## reaction Ni(iPr-dad)2* + O* → Ni(CH3CH(CH3)NCHCHNC(CH3)CH3)(iPr-dad)* + OH* on Ni(111), iPr-dad: 1,4-diisopropyl-1,4-diazabutadiene
rev-vdW-DF2 results
remark: this method missed its lab check
activation barrier with respect to the separately adsorbed reactants: 1.01 eV

## reaction Ru(C6H6)(tmm)* + O* → Ru(CH2C(CH)CH2)(C6H6)* + OH* on Ru(0001) precovered with 10.1 O per nm², 1.59 nm² cell, tmm: trimethylenemethane
RPBE//rev-vdW-DF2 results
activation barrier with respect to the separately adsorbed reactants: 1.34 eV